Calculated properties

| Formula | Case | Functional | Remark | Result |
|---|---|---|---|---|
| a-SiO₂ with a surface OH coverage of 4.1 per nm² | reaction O-H* + Ta(NMe2)5 → O-Ta(NMe2)4* + HNMe2 (Ta(NMe2)5 = pentakis(dimethylamido)tantalum) at a full inhibitor layer of acetic acid (bound by AcOH + OH* → C2H3O2* + H2O; 3.4 per nm²), less one molecule per cell,, slab cell with a surface area of 1.45 nm² | HSE06-D3(BJ)//r²SCAN+rVV10 | not checked against measurements; one patch of a glass that a learned potential made; the slab has a lower form | reaction energy (from the separated reactants to the adsorbed products) -0.43 eV; reaction energy (from the separated reactants to the separated products) -1.28 eV |
| the reaction CH3CO* + O* → CH2CO* + OH* on Ir(111) | - | optB88-vdW//rev-vdW-DF2 | not checked against measurements | reaction energy (each species adsorbed separately) 0.58 eV |
| phosphosilicate glass (PSG) with P:Si = 1:8 (Si₃₂P₄O₇₄ model) | reaction P=O + NH3 → P(NH2)-OH of one molecule with one P=O bond, at one 1.45 Å bond picked as typical, with the attacked P bonded to 4 O, and the double bond's O to 1 P | PBE0-D3(BJ) on r²SCAN+rVV10 geometries | the same calculation in r2SCAN+rVV10 missed its lab check on reaction energies; the glass is a bond-switching model; other bonds change too | reaction energy (from the free gas and the empty glass, negative if favourable) 0.53 eV |
| the reaction Al(CH3)2Cl* + TiF4* → Al(CH3)2ClF* + TiF3* on Al-terminated Al3Ti(110) | - | RPBE//rev-vdW-DF2 | this method puts whole depositions too far uphill; an adsorbate has partly split | reaction energy (each species adsorbed separately) -0.08 eV |
| CHCCHCCH* dissociation into CHCCH* and CHC* on Mo(110) | - | rev-vdW-DF2 | not checked against measurements | reaction energy (each species adsorbed separately) -0.33 eV |
| the reaction Mo(NH)(CO)* → MoN(CO)* + H* on Mo/N-terminated β-Mo2N(001) | - | rev-vdW-DF2 | this method puts whole depositions too far uphill | reaction energy (each species adsorbed separately) 0.20 eV |
| I loss from SiI₃OC(CH₃)(CHC(CH₃)(O))* to form SiI₂OC(CH₃)(CHC(CH₃)(O))* + I* on PtSi(011) (Si-terminated, axis convention b < a < c) | - | RPBE//rev-vdW-DF2 | not checked against measurements; a lower, chelated state may have been missed | reaction energy (each species adsorbed separately) -1.41 eV |
| the reaction Ru(cyclo[C(CH2CH3)CCHCHCH])* → Ru* + cyclo[C(CH2CH3)CCHCHCH]* on Ru(10-15) | - | rev-vdW-DF2 | this method puts whole depositions too far uphill | reaction energy (each species adsorbed separately) 0.02 eV |